{"formula": "La2Au6In", "sg": "Fm-3m", "xc": "PET-MAD-S 1.6 (machine-learned potential)", "lowest optical phonon at the zone centre (negative if imaginary) [cm⁻¹]": 30.35}